At the DD-PBE0 on HSE06 geometries level, Be incorporated on the Zr sublattice in monoclinic ZrO2 [P21/c, No. 14] (charge -1, spin 1/2, about C1 symmetry, nucleus: Zr with 7 O at 2.03 to 2.29 Å, 4.25 Å from the atom with the most spin) (remark: this charge is never the stable one; the isotropic part is numerically unsure by about 3 MHz; the isotropic part lacks core polarization) shows an isotropic hyperfine parameter a for zirconium-91 of -25.6 MHz.